Calculated properties

Si (Fd3̄m), substitutional As on the Si site at the 90° Shockley partial dislocation, Burgers vector 1/6⟨112⟩, line along ⟨110⟩, glide plane (111), core structure: glide set, with the double-period reconstruction, one defect per 15.4 Å of line / DFT-r2SCAN / distance from As to its nearest atom (in the bulk, charge +1): 2.42 Å / Löwdin charge of As (in the bulk, charge +1): 0.04 e